- corundum (Al2O3), La_Al-Cu_i complex, charge 0, spin 1/2, about C1 symmetry, nucleus: O with 3 Al at 1.77 to 1.87 Å and 1 La at 2.18 Å, 2.38 Å from the atom with the most spin: r2SCAN on HSE06 geometries (remark: this charge is never the stable one) quadrupole coupling eQVzz/h of ¹⁷O 3.37 MHz, net spin on the atom (in its Voronoi cell) 0.078 electrons
- second transition state in the aqueous cleavage of the Si-N bond of Si(NH2)(OH)2-N(SiH3)2 (a cluster model of silicon nitride) by two HF, 3 further explicit waters, etchant at 1 mol/L, its parts already together, associative path; at this point: Si-F forms and H transfer: ωB97M-V/SMD//B3LYP-D4 Si-N Wiberg bond order (bond to the leaving group) 0.63, intrinsic atomic orbital charge on the central Si 1.84 e, intrinsic atomic orbital charge on the leaving N -1.34 e, Si-F Wiberg bond order (forming bond) 0.20
- AlOs (space group No. 221), Fe diffusion via vacancies, Al-substitutional, in a pair with V_Al, rich limits at Δμ_i = 0 or zero vacancy formation energy, whichever is reached first, without other compounds: RPBE on r2SCAN geometries (remark: the same calculation in r2SCAN missed its lab check; diffusion in real samples may be far faster) activation energy of diffusion with equilibrium vacancies (Os-rich) 6.15 eV, activation energy of diffusion with equilibrium vacancies (Al-rich) 6.87 eV
- F-Ge(110) surface with each top Ge atom singly terminated, etch step (*Ge)GeF3 + *Ge-F → *Ge + *Ge + GeF4(g) (GeF4 leaving, with a neighbour's F; once the site has reacted with 2 F2), 1.36 nm² supercell: r2SCAN+rVV10 (remark: its k-points omit Γ, so the gap may be too wide; may include the relief of strain in an etched pit; other bonds change too) highest occupied level of the slab (after the step, with any gaseous product gone, relative to vacuum) -7.25 eV, lowest unoccupied level of the slab (after the step, with any gaseous product gone, relative to vacuum) -5.85 eV
- cubic GaP, N_P-Vac_P complex, in the q = -1 charge state: r2SCAN (remark: such values missed their lab check, which had only other elements; one k-point can split like atoms by about 0.3 eV) initial-state Ga 2p binding-energy shift from the perfect crystal (one atom 5.7 Å from the defect's centre) -0.41 eV, initial-state P 2p binding-energy shift from the perfect crystal (one atom 5.8 Å from the defect's centre) -0.40 eV, initial-state Ga 2p binding-energy shift from the perfect crystal (one atom 6.4 Å from the defect's centre) -0.41 eV
- amorphous Ga2O3, O atom (bonded to 3 Ga at 1.80 to 2.06 Å), quenched structure 7, no defects: HSE06 on r2SCAN geometries (remark: such values missed their lab check; a learned potential made the glass) quadrupole coupling C_Q of ¹⁷O 5.54 MHz
- bare Mo(110), band of the torsion of CH3 bonded to three Mo (one mode per cell) at the reacting site after the step Pt(MeCp)Me3 → Pt(MeCp)Me2* + Me*, 1.1 nm² cell: rev-vdW-DF2 (remark: such values missed their lab check in r2SCAN+rVV10; other bonds also changed, which the equation doesn't show; the product may have lower forms) harmonic wavenumber 395 cm-1
- the aqueous cleavage of the Ge-O bond of Ge(SiH3)3-OH (a cluster model of SiGe) by OH⁻, 3 further explicit waters, etchant at 1 mol/L, associative path: ωB97M-V/SMD//B3LYP-D4 (remark: this method missed its lab check; the change with temperature is unreliable) Gibbs energy barrier at 80 °C (largest rise from the reactants or any minimum reached first) 39.4 kJ/mol, log10 of the Eyring rate per bond in s⁻¹ (80 °C, 1 mol/L of etchant) 7.0